Crystal  Symmetry  Case  measured  Theory  Remark  Result
trigonal PbInScBr<sub>6</sub>  P312  -  -  r2SCAN  without LO-TO splitting  maximum zone-center phonon frequency (no LO-TO splitting) 223 cm-1
tetragonal Al<sub>5</sub>As<sub>4</sub>Bi  I-4  -  -  r2SCAN  -  θ<sub>D</sub> from elastic constants 347.6 K
orthorhombic Pd<sub>5</sub>Ge  Cmme  -  -  vdW-DF3-opt1  -  formation energy from the elements -0.25 eV per atom
monoclinic ordered ZnTe<sub>0.375</sub>Se<sub>0.625</sub>  Cm  -  -  rVV10  -  formation energy from the elements -0.46 eV per atom
triclinic BiZnAsO<sub>5</sub>  P-1  -  -  HSE06  -  formation energy from the elements -1.40 eV per atom
tetragonal CoRb<sub>2</sub>F<sub>4</sub>  I4/mmm  +2% [110] uniaxial strain  -  HSE06  -  maximum site-projected spin moment 2.787 μ_B
orthorhombic ordered HgGe<sub>0.5</sub>Si<sub>0.5</sub>As<sub>2</sub>  Fmm2  -  -  PBEsol  -  density of states N(E) averaged over approximately E<sub>F</sub> ± 0.4 eV 0.263 states/eV per atom; energy relative to the ordered I-4 structure 66.79 meV atom⁻¹
monoclinic VMgF<sub>6</sub>  C2/m  (100)-plane biaxial strain: -1%  -  HSE06  -  calculated electronic band gap 2.96 eV
monoclinic C<sub>7</sub>H<sub>5</sub>As  Pc  -  -  r2SCAN+D3(BJ)  -  cell volume per atom 12.3 Å3/atom
rhombohedral Al<sub>7</sub>PN<sub>2</sub>Sb<sub>4</sub>  R3m  -  -  PET-OMAD-S (machine-learned potential)  without LO-TO splitting  maximum zone-center phonon frequency (no LO-TO splitting) 706 cm-1
hexagonal Pb<sub>3</sub>ZnLa<sub>5</sub>  P6<sub>3</sub>/mcm  (0001)-plane biaxial strain: -0.8%  -  PBEsol  -  cell volume per atom 30.4 Å3/atom
RhC6N6H3  P-31m  +2.4% biaxial strain in the (0001) plane  -  PBEsol  -  electron effective mass m* 2.14 m_0
Ta3ZnN  Cmcm  -  -  SevenNet-l3i5 (machine-learned potential)  without LO-TO splitting  maximum zone-center phonon frequency (no LO-TO splitting) 539 cm-1
monoclinic NiPtTi<sub>2</sub>  P2<sub>1</sub>/m  -  -  r2SCAN  -  formation energy from the elements -0.71 eV per atom
tetragonal carbon diselenide (CSe<sub>2</sub>)  P4<sub>2</sub>/mnm  at 1 GPa  -  LDA  -  calculated minimum direct band gap 1.652 eV
cubic ordered KTa<sub>0.75</sub>Nb<sub>0.25</sub>O<sub>3</sub>  Im-3m  -  -  r2SCAN+rVV10  -  electron effective mass m* 0.42 m_0
Mn4Hg2SeTe5  Cm  -  -  PBEsol+DMFT  -  maximum long-time d-shell magnetic moment in the paramagnetic phase 4.834 μ_B; largest instantaneous d-shell magnetic moment 4.851 μ_B
ordered RbK0.25Na0.25Li0.5Te  I-42m, No. 121  -  -  PBEsol  -  calculated minimum direct band gap 2.100 eV
tetragonal CuLaSb<sub>2</sub>O<sub>7</sub>Cl  P4/mmm  at 12 GPa  -  WC  -  spin polarization ratio near the Fermi energy -10.92 %; maximum site-projected spin moment 0.312 μ_B
trigonal BiMg<sub>6</sub>Ca<sub>3</sub>Sb<sub>2</sub>As<sub>3</sub>  P31m  -  -  GW (G0W0@r2SCAN)  -  calculated minimum direct band gap 1.950 eV
tetragonal CuPt<sub>4</sub>Ba<sub>2</sub>Ge<sub>3</sub>  P-4m2  -  -  PET-MAD-S 1.6 (machine-learned potential)  -  lowest optical-branch frequency at the BZ center (negative for an imaginary mode) 32.90 cm-1
C7H7IN2S  P-1  at 2 GPa  -  PET-OMat-S+D3(BJ) (machine-learned potential)  -  cell volume per atom 10.7 Å3/atom
tetragonal Zn<sub>2</sub>CoMn  I4/mmm  at 6 GPa  -  r2SCAN  -  density of states N(E) averaged over approximately E<sub>F</sub> ± 0.2 eV 0.267 states/eV per atom; mean Fermi velocity ⟨v<sub>F</sub>⟩ 7.180 10⁵ m/s; spin polarization ratio near the Fermi energy -9.87 %; maximum site-projected spin moment 3.605 μ_B; orbital moment m<sub>orb</sub> of the most strongly magnetic element 0.007 μ_B
HgCd4Se2Te3  R3m  -  -  HSE06  -  density ρ 6.038 g/cc; mean distance to the closest neighbouring atom 2.747 Å; lattice parameter along the a axis 4.526 Å; c 55.39 Å; Cd-site bond length averaged over the 4 nearest neighbours 2.773 Å
tetragonal AlMg<sub>5</sub>Ag<sub>4</sub>  P4/mmm  -  -  PBEsol  doubtful  density of states N(E) averaged over approximately E<sub>F</sub> ± 0.2 eV 0.310 states/eV per atom
gahnite (zinc aluminate)  -  (111)-plane biaxial strain: +2.4%  unstrained ZnAl2O4 (gahnite (spinel), Fd-3m): refractive index = 1.805 (at 589 nm, natural mineral)  G0W0+BSE  -  BSE refractive index at 589 nm 1.800
C3H6NSb  C2/c  at 1 GPa  -  rVV10  -  lowest optical-branch frequency at the BZ center (negative for an imaginary mode) 33.13 cm-1
triclinic C<sub>4</sub>H<sub>4</sub>N<sub>2</sub>O<sub>3</sub>  P-1  at 3 GPa  -  HSE06+D3  -  calculated electronic band gap 3.56 eV
cubic Pb<sub>3</sub>SnCo<sub>8</sub>Mn<sub>4</sub>  Pm-3m  +0.8% [001] uniaxial strain  -  r2SCAN  -  density of states N(E) averaged over approximately E<sub>F</sub> ± 0.4 eV 0.596 states/eV per atom; spin polarization ratio near the Fermi energy -10.59 %; maximum site-projected spin moment 3.587 μ_B
monoclinic Mo<sub>3</sub>Te<sub>2</sub>S<sub>2</sub>  C2/m  -  -  PBEsol  -  cell volume per atom 19.2 Å3/atom
Lu4AsP3  Pm-3m  -  -  r2SCAN  -  incompressibility 92 GPa
Hf2SnSe6  C2/m  +3.6% shear strain between [010] and [100]  -  r2SCAN+rVV10  -  strain energy per atom 2.324 meV atom⁻¹; shear stress component 0.786 GPa